Calculated properties

## amorphous SiO$_{2}$ with an areal OH density of 4.1 groups/nm², reaction O-H* + (O)2AlEt* → (O)3Al* + C2H6 (later ligand exchange; following O-H* + AlEt3 → O-AlEt2* + C2H6 and then O-H* + O-AlEt2* → (O)2AlEt* + C2H6; the grafted Al is bonded to two O of the surface), periodic surface cell, 1.45 nm²
transition-state theory on HSE06-D3(BJ)//r2SCAN+rVV10 results
remark: r2SCAN+rVV10 missed its lab check on barriers; may be largely strain; one patch of a glass that a learned potential made
decadic logarithm of the kinetic constant for passing over the barrier, k in s⁻¹, at 100 °C: -5.7
decadic logarithm of the kinetic constant for passing over the barrier, k in s⁻¹, at 200 °C: -1.8
decadic logarithm of the kinetic constant for passing over the barrier, k in s⁻¹, at 300 °C: 0.7
decadic logarithm of the kinetic constant for passing over the barrier, k in s⁻¹, at 400 °C: 2.4

## otherwise clean Si(111)-(2×2) with adatoms, reaction H* + H* → H2(g) (recombinative desorption) at an adatom and the nearest rest atom (Si-H and Si-H), periodic surface cell, 1.54 nm²
transition-state theory on HSE06-D3(BJ)//r2SCAN+rVV10 results
remark: r2SCAN+rVV10 missed its lab check on barriers
decadic logarithm of the kinetic constant for passing over the barrier, k in s⁻¹, at 400 °C: -3.6
decadic logarithm of the kinetic constant for passing over the barrier, k in s⁻¹, at 600 °C: 0.4
decadic logarithm of the kinetic constant for passing over the barrier, k in s⁻¹, at 800 °C: 2.8
decadic logarithm of the kinetic constant for passing over the barrier, k in s⁻¹, at 1000 °C: 4.6

## clean Si(001)-2×1, reaction Ge2H6(g) → Ge2H5* + H* (dissociative adsorption) at neighbouring atoms of two dimers in one row (bare Ge and bare Ge), 2.36 nm² cell
transition-state theory on r2SCAN+rVV10 results
remark: this method missed its lab check on barriers
common logarithm of the rate constant in s⁻¹ for the adsorbed reactant to cross the barrier at 800 °C: 10.5
common logarithm of the rate constant in s⁻¹ for the adsorbed reactant to cross the barrier at 1000 °C: 10.7

## unpassivated Cu$_{2}$O(111) surface, ligand transfer O* + NbF5 → O-NbF4* + F*, which hands F to a top Cu atom (originally bonded to 1 O), 1.24 nm^2 surface supercell
transition-state theory on rev-vdW-DF2//r2SCAN+rVV10 results
remark: not checked against measurements; a higher saddle may lie on the way; a ligand has nearly transferred in the adsorbed state; a lower path may exist; a spin crossing wasn't calculated; a surface atom is also pulled from its site; an electron probably moves on adsorption; its electronic state is in doubt; much of the barrier may be the way back from a partly reacted state; other bonds change too; the surface has already gained unpaired spins
lg(k/s⁻¹) at 150 °C, reactant already adsorbed: 4.9
lg(k/s⁻¹) at 250 °C, reactant already adsorbed: 6.6
lg(k/s⁻¹) at 350 °C, reactant already adsorbed: 7.8